We ran VASP (PBEsol, Makov-Payne) on 10^19.25 cm⁻³ Si in AlGaN with 30% Al, grown at 1200 °C and Δμ(N) = −1 eV and found that its base-10 logarithm of the conduction-band electron density in cm⁻³ is 19.25, its log10 of the total cation vacancy concentration (free and bound) in cm⁻³ is 9.902 and its donor supersaturation is -0.598 eV.